[r²SCAN+rVV10] layered hexagonal (held flat) AlN with Zn on 16.7% of the cation sites and Ti on 16.7% of the cation sites, clamped to the wurtzite phase's (0001) plane at -3% biaxial strain, one quasi-random Al32Zn8Ti8N48 cell: Bader charge of Al (average) = 2.52 e, Bader charge of Zn (average) = 1.11 e, Bader charge of Ti (average) = 2.02 e, Bader charge of N (average) = -2.20 e
[r²SCAN+rVV10] vacancy-compensated Al-doped Pca2₁ ZrO2, Al on 12.5% of cation sites and vacancies on 3.12% of O sites, (001)-oriented film at +2% biaxial strain, single Zr28Al4O62 special quasirandom structure (remark: the polar phase is strongly distorted; a more distorted form of the stress-free polar phase is lower): Bader charge of Al (average) = 2.58 e, Bader charge of Zr (average) = 2.68 e, Bader charge of O (average) = -1.38 e
[r²SCAN+rVV10] wurtzite AlN with Sr on 25% of the cation sites and Ge on 25% of the cation sites, stress-free, one quasi-random Al24Sr12Ge12N48 cell: Bader charge of Al (average) = 2.48 e, Bader charge of Sr (average) = 1.44 e, Bader charge of Ge (average) = 1.98 e, Bader charge of N (average) = -2.09 e
[r²SCAN+rVV10] AlN:Ca,Hf (16.7 and 16.7 cat%, respectively), layered hexagonal structure with the layers fixed flat, in-plane lattice fixed to that of wurtzite (0001) at +3% biaxial strain, one Al32Ca8Hf8N48 special quasirandom structure: Bader charge of Al (average) = 2.50 e, Bader charge of Ca (average) = 1.39 e, Bader charge of Hf (average) = 2.33 e, Bader charge of N (average) = -2.29 e
[r²SCAN+rVV10] layered hexagonal (held flat) AlN with Y on 33.3% of the cation sites, clamped to the wurtzite phase's (0001) plane at -3% biaxial strain, one quasi-random Al32Y16N48 cell: Bader charge of Al (average) = 2.46 e, Bader charge of Y (average) = 1.98 e, Bader charge of N (average) = -2.30 e
[r²SCAN+rVV10] Al/Ta co-doped orthorhombic Pbcn HfO2 with 6.25% Al and 6.25% Ta on the cation sites, epitaxially strained to the (001) plane of the polar phase at 0% biaxial strain, in its own lowest-energy orientation, single Hf28Al2Ta2O64 SQS: Bader charge of Al (average) = 2.60 e, Bader charge of Hf (average) = 2.74 e, Bader charge of Ta (average) = 3.05 e, Bader charge of O (average) = -1.38 e